| Crystal | Symmetry | Method | Theoretical band gap [eV] |
|---|---|---|---|
| ScZr5ZnSb | Immm | r²SCAN | 0.00 |